First-principles data

Crystal	Space group	Theory	Calculated band gap [eV]	observed
CuN₃	No. 141	DSH	2.62	CuN3 (I41/a): band gap 4.17 eV
GeSi7	R-3m	HSE06 hybrid DFT	0.00	-